Computed values

Task: estimate the r²SCAN+D4 result for trigonal Bi4GeS7 (P-3m1, No. 164).
Answer: density 6.19 g/cm³ and energy above competing phases 55 meV/atom

Task: estimate the r²SCAN+rVV10 result for KMg4As3 (P4/mmm).
Answer: density 2.99 g/cm³ and cohesive energy 2.95 eV/atom

Task: estimate the r2SCAN meta-GGA result for trigonal RbNaBeF4 (P3m1, No. 156).
Answer: density 3.25 g/cm³, energy above competing phases 29 meV/atom and cohesive energy 4.56 eV/atom

Task: estimate the DFT (PBE) result for tetragonal VFe2 (I4/mmm, No. 139).
Answer: density 7.52 g/cm³, energy above competing phases 4 meV/atom, cohesive energy 5.21 eV/atom and states at Fermi level 0.59 per eV per atom

In experiments on LiFePO4 (triphylite, Pnma), the density is 3.6 g/cm³.
Q: What does r²SCAN+U give for orthorhombic lithium ferrophosphate (Cmcm, No. 63)?
A: The density is 3.70 g/cm³.

Task: estimate the DFT (PBE) result for hexagonal CaRh3B2 (P6/mmm, No. 191).
Answer: density 7.75 g/cm³, energy above competing phases -11 meV/atom, cohesive energy 5.89 eV/atom and states at Fermi level 0.19 per eV per atom

Task: estimate the r2SCAN meta-GGA result for Ni2CoS4 (Imma).
Answer: density 4.96 g/cm³, energy above competing phases -7 meV/atom, cohesive energy 4.22 eV/atom and states at Fermi level 0.44 per eV per atom

Task: estimate the r²SCAN+U result for monoclinic CsTiI3 (C2/m, No. 12).
Answer: density 4.42 g/cm³ and energy above competing phases -28 meV/atom